rutile-type GeO2(110) slab with 8.4 HCl per nm² adsorbed on its originally bare surface, surface area of 1.07 nm² per cell; r2SCAN+rVV10 (remark: sensitive to the slab's thickness); pre-modification mean Bader charge of surface Ge that becomes bonded to 1 added Cl 2.53 e; q_Ge from Bader analysis, averaged over surface Ge with 1 bonded added Cl, after modification 2.48 e; initial mean bond distance to back-bonded O neighbours, intact bonds, for surface Ge that takes up 1 added Cl 1.852 Å; mean Ge–O back-bond length after modification, intact back bonds of surface Ge bonded to 1 added Cl 1.910 Å
gas-phase protolysis TaH3Cp2 + HCl → TaH3CpCl + CpH; ωB97M-V//ωB97X-D3(BJ) (remark: this method missed its lab check on transition metals' reaction enthalpies); enthalpy of reaction at 298 K 67.8 kJ mol⁻¹; ΔG_rxn (100 °C, 1 bar) 46.4 kJ mol⁻¹; ΔG_rxn (200 °C, 1 bar) 40.8 kJ mol⁻¹; ΔG_rxn (300 °C, 1 bar) 35.4 kJ mol⁻¹; ΔG_rxn (400 °C, 1 bar) 30.1 kJ mol⁻¹
cubic diamond (C), substitutional Ni, charge -1, spin 3/2, about Td symmetry, nucleus: C with 3 C at 1.50 Å and 1 Ni at 1.77 Å, 1.77 Å from the atom with the most spin, mean of 4 alike; r2SCAN on HSE06 geometries (remark: in a test radical the isotropic part was over 25% off the all-electron value); carbon-13 contact hyperfine coupling 16.9 MHz; ¹³C anisotropic hyperfine parameter b (A∥ = a + 2b) 11.2 MHz
gas-phase dissociation YCp2(SiH3) → YCp(SiH3) + Cp; ωB97M-V//ωB97X-D3(BJ) (remark: not checked against measurements); BDE(0 K) 4.82 eV